DFT results

r2SCAN gives Ba5In9 in Cmcm a formation enthalpy of -0.65 eV atom⁻¹.
r2SCAN gives C4 U3 Zr1 in P2/c an electric field gradient Vzz at Zr of 1.85 ×10²¹ V/m², a ηQ(Zr) of 0.07, an unsigned quadrupole coupling constant (QCC) of Zr of 7.86 MHz and a highest Zr NQR frequency of 2.36 MHz.
r2SCAN gives Al4 La3 Rh2 in C2/m a C44 of 36.7 GPa, a C55 of 24.9 GPa, a C66 of 38.4 GPa, a C15 of 3.0 GPa, a C25 of 3.5 GPa and a C35 of 3.1 GPa.
r²SCAN+rVV10 predicts that ordered VTe1.5Se0.5 in Pm has a bare plasma frequency ωpl of 2.12 eV, an RMS Fermi velocity of 3.14 ×10⁵ m/s, a ρ0λ product of 39.8 ×10⁻¹⁶ Ω m², a minimum plasma frequency of 1.32 eV, a largest principal plasma frequency of 2.74 eV and a product of bulk resistivity and mean free path (ρ0λ) along the optimal axis of 26.5 ×10⁻¹⁶ Ω m².
r²SCAN shifted to the HSE06 gap gives F6 Na4 Sr1 in R-3c a direct absorption onset at α = 1 μm⁻¹ of 6.93 eV, a theoretical excess of the optical onset over the energy gap of 0.07 eV, a direct absorption onset at α = 10 μm⁻¹ of 8.03 eV, an α_dir(589 nm) of 0.00 per μm and an ideal solar conversion efficiency of a 0.5 micron thick PV cell without phonon-assisted absorption of 0.0 %.
r2SCAN predicts that Fe1 Ga2 Hf6 in P-62m has a Hf 5d PDOS per atom integrated over occupied states of 3.0, an occupied Hf 5d band centre relative to EF of -1.67 eV, a Fe 3d PDOS per atom integrated over occupied states of 6.9, an occupied Fe 3d band centre relative to EF of -2.00 eV, a Ga 4s PDOS per atom integrated over occupied states of 1.1 and an occupied Ga 4s band centre relative to EF of -6.54 eV.
r2SCAN gives Ge1 Ti3 in Pm-3n a C11 of 231 GPa, a C12 of 77.2 GPa and a C44 of 62.9 GPa.
r²SCAN+U gives Cr3 Cu1 O8 in C2/m a bulk modulus B of 69 GPa.
r2SCAN gives Ba4Ag in I4/m a bare plasma frequency ωpl of 1.73 eV, an RMS Fermi velocity of 2.65 ×10⁵ m/s, a ρ0λ product of 46.2 ×10⁻¹⁶ Ω m², a minimum plasma frequency of 1.28 eV, a largest principal plasma frequency of 2.40 eV and a product of bulk resistivity and mean free path (ρ0λ) along the optimal axis of 25.4 ×10⁻¹⁶ Ω m².
r²SCAN+U predicts that Ag1 Ca2 O6 Pu1 in C2/m has a nearest-neighbour bond length d(Pu–O) of 1.95 Å, a nearest-neighbour bond length d(Ag–O) of 2.26 Å and a nearest-neighbour bond length d(Ca–O) of 2.29 Å.
r2SCAN gives Ag1 Sc1 Zn11 in C2/m a theoretical band gap of 0.00 eV.
r2SCAN gives B4 Sc1 W1 in Immm an unscreened plasma energy of the conduction electrons of 6.08 eV, a minimum Drude plasma frequency over polarization directions of 5.02 eV, a lowest-energy plasmon of 23.65 eV, a solar absorptance of an opaque sample of 40 %, a daylight transmittance of a 10 nm film of 24 % and a width of the hyperbolic region of 0.00 eV.